Task: estimate the optB88-vdW//rev-vdW-DF2 result for CH₃C(CH₃)CH₃ adsorbed on Ru/Si-terminated CsCl-type RuSi(110) (remark: the same calculation in rev-vdW-DF2 missed its lab check).
Answer: formation energy ΔEf with respect to gaseous CH₄ and H₂ 2.13 eV

Q: What does HISS give for an O vacancy near the interface of SiO2 on Si(001) (model 2) (1.4 Å into the amorphous SiO2 from interface 1, at a site bonded to 2 Si, Fermi level at the VBM of Si, against O2 molecules) (remark: one site in one model; not checked against measurements)?
A: The E^f (q = 0) is 5.25 eV.

Q: What does r2SCAN+rVV10//rev-vdW-DF2 give for WI₂/t-WSi₂(112) (Si-terminated) (remark: the same calculation in rev-vdW-DF2 missed its lab check; some starts fell apart, so it may be short-lived)?
A: The formation energy referenced to solid W and gas-phase HI and H₂ is -3.02 eV.

Task: estimate the DD-PBE0 result for interstitial F in amorphous In-Ga-Zn oxide (In:Ga:Zn = 4:1:1) (at a site where it rests at charge -1 as a fluoride ion, with F bonded to In at 2.11 Å, In at 2.18 Å, Fermi level at the conduction band minimum, against ½F2) (remark: a learned potential made the glass; not checked against measurements; one site in one model).
Answer: defect formation energy E^f[X^q] for q = -1 -3.55 eV

Q: What does optB88-vdW//rev-vdW-DF2 give for adsorbed CH₃NHC on Ru(101̄1) (remark: the same calculation in rev-vdW-DF2 missed its lab check)?
A: The E_form (ref. CH₄(g), NH₃(g), H₂(g)) is 1.03 eV.

Q: What does rev-vdW-DF2 give for Si-terminated TiSi(210) (lattice constants b < c < a) with adsorbed SiBr₂CH₃ (remark: this method missed its lab check)?
A: The formation energy (gas-phase reference states: CH₄, SiH₄, HBr, H₂) is -3.13 eV.

Task: estimate the DD-PBE0 result for an interstitial N₂ molecule in amorphous In-Ga-Zn oxide (In:Ga:Zn = 2:1:3) (void-adjacent site, q = 0 geometry: N₂ molecule, no metal bond on one N, d(N–Zn) = 2.48 Å for the other, EF = E_CBM, referenced to gas-phase N₂) (remark: a learned potential made the glass; not checked against measurements; without dispersion; one site in one model).
Answer: defect formation energy E^f[X^q] for q = 0 2.17 eV

Q: What does DD-PBE0 give for chlorine interstitial defect in amorphous In-Ga-Zn oxide of metal composition In:Ga:Zn = 1:3:2 (at a site where it rests at charge -1 as a chloride ion, with Cl bonded to Ga at 2.42 Å, In at 2.70 Å, Zn at 2.78 Å, Fermi level at the conduction band minimum, against ½Cl2) (remark: a learned potential made the glass; not checked against measurements; one site in one model)?
A: The defect formation energy E^f[X^q] for q = -1 is -1.56 eV.

Q: What does HISS give for self-trapped holes (peroxide, charge state +2) in amorphous Ga-Zn-O (Ga:Zn = 2:1) (on atoms within a few Å of an O site at the VBM, initially bonded to Ga (1.82 Å), Zn (1.90 Å) and Zn (1.93 Å), EF at the CBM, relative to the pristine film) (remark: a learned potential made the glass; not checked against measurements, and a related check on crystals missed; one site in one model)?
A: The defect formation energy E^f[X^q] for q = +2 is 5.98 eV.

Q: What does r2SCAN+rVV10//rev-vdW-DF2 give for SiI₂OH* on Si-terminated Mo₃Si(110) (remark: the same calculation in rev-vdW-DF2 missed its lab check)?
A: The formation energy (gas-phase reference states: H₂O, SiH₄, HI, H₂) is -4.26 eV.

Task: estimate the HISS result for near-interfacial oxygen vacancy in the HfO₂/Si(001) system (1.1 Å into the amorphous HfO2 from interface 1, the upper (001) face of Si against HfO2, at a site bonded to 2 Hf + 1 Si, Fermi level at the VBM of Si, against O2 molecules) (remark: one site in one model; not checked against measurements).
Answer: E^f (q = 0) 5.69 eV

Q: What does RPBE//rev-vdW-DF2 give for Al(hfac)Cl adsorbed on Al-terminated θ-CuAl2(001) (hfac: hexafluoroacetylacetonate) (remark: the same calculation in rev-vdW-DF2 missed its lab check)?
A: The formation energy (against Al(s), HCl(g), H2O(g), CH4(g), HF(g) and H2(g)) is 7.95 eV.